Calculations on an O atom (bonded to 2 In and 1 Zn; 3.59 Å from the defect) at an O vacancy (charge 0; the missing O was bonded to 2 In and 1 Zn; nearest metals In at 1.8 Å, In at 1.9 Å, Zn at 2.0 Å, Ga at 3.0 Å and Zn at 3.4 Å) in amorphous InGaZnO4 (cooled at 3 K/ps) with r2SCAN (remark: not checked against measurements; a learned potential made the glass; with the core hole its sign may differ) yield a ΔE_B(O 1s, initial state) with respect to the pristine-film O average of -0.55 eV and an initial-state ΔBE(O 1s) vs. the same atom without the defect of -0.41 eV.